Computed values

Task: estimate the DFT-PBEsol result for a Co3Ni(100) slab (I4/mmm, #139) (7.0 Å film).
Answer: γ_surf 2.91 J m⁻²

Task: estimate the DFT-HSE06 result for TaMo3 (P4/nmm, #129).
Answer: electronic DOS in a window of about ±0.2 eV centered on the Fermi energy 0.296 states/eV per atom